Within LAK on r2SCAN geometries, a Ga atom (bonded to 4 O and 1 H; to 5 O without the defect; 1.79 Å from the defect) at an O vacancy holding two H (charge 0; as two H on metals; the missing O was bonded to 3 Ga and 1 Zn; nearest metals Ga at 1.7 Å, Ga at 2.0 Å, Ga at 2.4 Å, Zn at 2.7 Å and Ga at 3.5 Å) in amorphous In-Ga-Zn oxide (In:Ga:Zn = 1:4:1) (remark: such values missed their lab check; a learned potential made the glass) is found to have a C_Q (e²qQ/h) of ⁷¹Ga of 12.8 MHz.
A Ga atom (bonded to 4 O; 3.92 Å from the defect) at interstitial H (charge -1; as a hydroxyl; nearest metals Zn at 2.5 Å, In at 2.5 Å, Zn at 2.5 Å, In at 2.6 Å and Zn at 2.6 Å) in amorphous phase of InGaZnO4 (3 K/ps quench) was studied in HSE06 on r2SCAN geometries (remark: such values missed their lab check; a learned potential made the glass; it may ionize in a larger cell; metals trap two of the electrons, and in HSE06 such forms are almost never as stable as charge +1; includes a lasting rearrangement of the glass), where its C_Q (e²qQ/h) of ⁷¹Ga equals 13.7 MHz.
Within HSE06 on r2SCAN geometries, a Ga atom (bonded to 4 O; to 5 O without the defect; 2.84 Å from the defect) at interstitial H (charge +1; as a hydroxyl; nearest metals Ga at 2.3 Å, Ga at 2.6 Å, In at 2.7 Å, Ga at 2.8 Å and In at 3.0 Å) in a-InGaZnO (In:Ga:Zn = 1:2:1) (remark: such values missed their lab check; a learned potential made the glass) is found to have a C_Q (e²qQ/h) of ⁷¹Ga of 15.1 MHz.
Within r2SCAN with semicore states, a Ga atom (bonded to 5 O at 1.86 to 2.04 Å) in a-InGaO (In:Ga = 3:1) (defect-free, quenched sample 5) (remark: such values missed their lab check; a learned potential made the glass) is found to have a C_Q (e²qQ/h) of ⁷¹Ga of 7.9 MHz.
Within LAK on r2SCAN geometries, a Ga atom (bonded to 4 O; 2.61 Å from the defect) at interstitial H (charge -1; as a hydroxyl; nearest metals Zn at 2.4 Å, Ga at 2.6 Å, Zn at 2.6 Å, Ga at 2.6 Å and Zn at 3.0 Å) in a-GaZnO (Ga:Zn = 1:2) (remark: such values missed their lab check; a learned potential made the glass; metals trap two of the electrons, and in HSE06 such forms are almost never as stable as charge +1) is found to have a C_Q (e²qQ/h) of ⁷¹Ga of 15.3 MHz.
Within HSE06 on r2SCAN geometries, a Ga atom (bonded to 5 O; 3.75 Å from the defect) at an O vacancy holding two H (charge 0; as two H on metals; the missing O was bonded to 1 In and 2 Ga; nearest metals Ga at 1.8 Å, In at 2.2 Å, Ga at 2.4 Å, Ga at 3.4 Å and Ga at 3.8 Å) in amorphous In-Ga-Zn oxide (In:Ga:Zn = 2:3:1) (remark: such values missed their lab check; a learned potential made the glass) is found to have a C_Q (e²qQ/h) of ⁷¹Ga of -10.7 MHz.
A Ga atom (bonded to 4 O; to 5 O without the defect; 2.59 Å from the defect) at interstitial H (charge -1; as a hydroxyl; nearest metals Ga at 2.3 Å, Ga at 2.5 Å, Ga at 2.6 Å, Ga at 2.7 Å and Ga at 2.7 Å) in a-InGaO (In:Ga = 1:5) was studied in r2SCAN meta-GGA (remark: such values missed their lab check; a learned potential made the glass; metals trap two of the electrons, and in HSE06 such forms are almost never as stable as charge +1; includes a lasting rearrangement of the glass), where its C_Q (e²qQ/h) of ⁷¹Ga equals -14.6 MHz and its EFG asymmetry parameter η equals 0.69.
A Ga atom (bonded to 4 O; 3.85 Å from the defect) at an O vacancy holding one H (charge +1; as H on metal; the missing O was bonded to 3 In and 1 Ga; nearest metals Ga at 1.9 Å, In at 2.3 Å, In at 2.6 Å, In at 2.7 Å and Ga at 3.6 Å) in a-InGaO (In:Ga = 1:1) was studied in r2SCAN meta-GGA (remark: such values missed their lab check; a learned potential made the glass), where its C_Q (e²qQ/h) of ⁷¹Ga equals 11.6 MHz and its EFG asymmetry parameter η equals 0.12.
A Ga atom (bonded to 5 O at 1.84 to 2.35 Å) in a-InGaZnO (In:Ga:Zn = 3:2:1) (defect-free, quenched sample 4) was studied in LAK on r2SCAN geometries (remark: such values missed their lab check; a learned potential made the glass), where its C_Q (e²qQ/h) of ⁷¹Ga equals 23.4 MHz.
A Ga atom (bonded to 4 O; 3.07 Å from the defect) at an O vacancy holding two H (charge +2; as one H on metal and a hydroxyl; the missing O was bonded to 2 In and 2 Zn; nearest metals In at 1.9 Å, Zn at 2.1 Å, Zn at 2.2 Å, Ga at 3.1 Å and In at 3.2 Å) in a-InGaZnO (In:Ga:Zn = 1:1:4) was studied in LAK on r2SCAN geometries (remark: such values missed their lab check; a learned potential made the glass), where its C_Q (e²qQ/h) of ⁷¹Ga equals 13.8 MHz.
Within LAK on r2SCAN geometries, a Ga atom (bonded to 4 O; 3.44 Å from the defect) at interstitial H (charge -1; as H on metal; nearest metals Ga at 1.6 Å, Ga at 1.8 Å, Ga at 3.3 Å, Ga at 3.3 Å and Ga at 3.4 Å) in amorphous Ga2O3 (remark: such values missed their lab check; a learned potential made the glass; usually not the lowest form at this charge) is found to have a C_Q (e²qQ/h) of ⁷¹Ga of -13.5 MHz.
A Ga atom (bonded to 5 O at 1.83 to 2.15 Å) in a-InGaZnO (In:Ga:Zn = 4:1:1) (defect-free, quenched sample 6) was studied in LAK on r2SCAN geometries (remark: such values missed their lab check; a learned potential made the glass), where its C_Q (e²qQ/h) of ⁷¹Ga equals -7.5 MHz.
A Ga atom (neighbours O at 1.83, 1.83 and 1.94 Å; H at 1.60 Å; nearest metal Zn at 2.80 Å; 1.6 Å from the defect) at an O vacancy holding one H (charge +1; as H on metal; the missing O was bonded to 2 Ga and 2 Zn; nearest metals Ga at 2.2 Å, Zn at 2.4 Å, Ga at 2.4 Å, Zn at 2.6 Å and Ga at 3.5 Å) in a-GaZnO (Ga:Zn = 2:1) was studied in r2SCAN meta-GGA (remark: such values missed their lab check; a learned potential made the glass), where its C_Q (e²qQ/h) of ⁷¹Ga equals 25.7 MHz and its EFG asymmetry parameter η equals 0.43.
A Ga atom (with a share of the trapped electrons; neighbours O at 1.89, 1.93 and 1.94 Å; nearest metal Zn at 2.36 Å; 2.61 Å from the defect) at interstitial H (charge -1; as a hydroxyl; nearest metals Zn at 2.4 Å, Ga at 2.4 Å, Ga at 2.6 Å, Ga at 2.8 Å and Zn at 3.1 Å) in a-InGaZnO (In:Ga:Zn = 1:3:6) was studied in LAK on r2SCAN geometries (remark: such values missed their lab check; a learned potential made the glass; metals trap two of the electrons, and in HSE06 such forms are almost never as stable as charge +1), where its C_Q (e²qQ/h) of ⁷¹Ga equals -28.0 MHz and its EFG asymmetry parameter η equals 0.17.
A Ga atom (bonded to 5 O; to 4 O without the defect; 3.80 Å from the defect) at an O vacancy with one H 3.6 Å away (charge -1; as H on metal; the missing O was bonded to 1 Ga and 3 Zn; the metals nearest to the vacant site are Zn at 1.2 Å, Ga at 1.6 Å, Zn at 2.4 Å, Ga at 3.0 Å and Ga at 3.5 Å) in a-InGaZnO (In:Ga:Zn = 1:3:2) was studied in r2SCAN meta-GGA (remark: such values missed their lab check; a learned potential made the glass; metals trap two of the electrons, and in HSE06 such forms are almost never as stable as charge +1), where its C_Q (e²qQ/h) of ⁷¹Ga equals -22.7 MHz and its EFG asymmetry parameter η equals 0.50.
A Ga atom (bonded to 4 O at 1.82 to 1.88 Å) (the lower in coupling of 2 such) in amorphous Ga-Zn oxide (Ga:Zn = 1:1) (defect-free, quenched sample 7) was studied in LAK on r2SCAN geometries (remark: such values missed their lab check; a learned potential made the glass), where its C_Q (e²qQ/h) of ⁷¹Ga equals -13.6 MHz.
A Ga atom (bonded to 4 O; 3.82 Å from the defect) at interstitial H (charge -1; as H on metal; nearest metals Ga at 1.6 Å, Ga at 2.7 Å, Ga at 3.2 Å, Ga at 3.2 Å and Zn at 3.4 Å) in a-GaZnO (Ga:Zn = 5:1) was studied in r2SCAN meta-GGA (remark: such values missed their lab check; a learned potential made the glass; usually not the lowest form at this charge; includes a lasting rearrangement of the glass), where its C_Q (e²qQ/h) of ⁷¹Ga equals 25.1 MHz and its EFG asymmetry parameter η equals 0.39.
Within LAK on r2SCAN geometries, a Ga atom (bonded to 4 O; 3.59 Å from the defect) (the lower in coupling of 2 such) at an O vacancy holding two H (charge 0; as two H on metals; the missing O was bonded to 1 In, 1 Ga and 2 Zn; nearest metals In at 2.1 Å, Zn at 2.1 Å, Zn at 2.1 Å, Ga at 2.5 Å and Zn at 3.4 Å) in a-InGaZnO (In:Ga:Zn = 1:1:2) (remark: such values missed their lab check; a learned potential made the glass) is found to have a C_Q (e²qQ/h) of ⁷¹Ga of -11.0 MHz.
Within LAK on r2SCAN geometries, a Ga atom (neighbours O at 1.92, 1.94, 2.00 and 2.01 Å; H at 1.56 Å; nearest metal Ga at 2.89 Å; 1.56 Å from the defect) at interstitial H (charge -1; as H on metal; nearest metals Ga at 1.6 Å, In at 2.5 Å, Ga at 2.7 Å, Ga at 2.8 Å and In at 3.5 Å) in a-InGaO (In:Ga = 1:2) (remark: such values missed their lab check; a learned potential made the glass; usually not the lowest form at this charge; includes a lasting rearrangement of the glass) is found to have a C_Q (e²qQ/h) of ⁷¹Ga of -13.2 MHz and an EFG asymmetry parameter η of 0.60.
A Ga atom (bonded to 5 O; to 6 O without the defect; 2.24 Å from the defect) at an O vacancy holding two H (charge +2; as one H on metal and a hydroxyl; the missing O was bonded to 1 In and 2 Ga; nearest metals Ga at 1.9 Å, Ga at 2.2 Å, In at 2.8 Å, In at 3.4 Å and In at 3.5 Å) in a-InGaZnO (In:Ga:Zn = 3:1:1) was studied in LAK on r2SCAN geometries (remark: such values missed their lab check; a learned potential made the glass), where its C_Q (e²qQ/h) of ⁷¹Ga equals 21.8 MHz.
A Ga atom (bonded to 4 O; 3.52 Å from the defect) at interstitial H (charge -1; as a hydroxyl; nearest metals Ga at 2.4 Å, In at 2.5 Å, In at 2.7 Å, In at 2.9 Å and In at 3.0 Å) in a-InGaO (In:Ga = 2:1) was studied in r2SCAN meta-GGA (remark: such values missed their lab check; a learned potential made the glass; the structure isn't a minimum in HSE06; it may ionize in a larger cell; metals trap two of the electrons, and in HSE06 such forms are almost never as stable as charge +1), where its C_Q (e²qQ/h) of ⁷¹Ga equals 15.9 MHz and its EFG asymmetry parameter η equals 0.84.
A Ga atom (bonded to 5 O at 1.82 to 2.19 Å) in a-InGaZnO (In:Ga:Zn = 5:1:3) (defect-free, quenched sample 6) was studied in LAK on r2SCAN geometries (remark: such values missed their lab check; a learned potential made the glass), where its C_Q (e²qQ/h) of ⁷¹Ga equals 10.8 MHz.